formula; space group; case; functional; d_min(Cu–Cu) at peak stress (neighbor pairs of the unstrained lattice) [angstrom]; largest separation of initially neighboring copper atoms at the highest stress reached [angstrom]; shortest interatomic distance d(Cu–Sn) at the highest stress for pairs that were neighbours before straining [angstrom]; largest separation of initially neighbouring copper and tin atoms at the highest stress reached [angstrom]
Cu3 Sn1; Pmmn; Strukturbericht D0_a, b < c < a setting, stretched along [001] under uniaxial stress; r2SCAN; 2.51; 3.59; 2.7; 3.15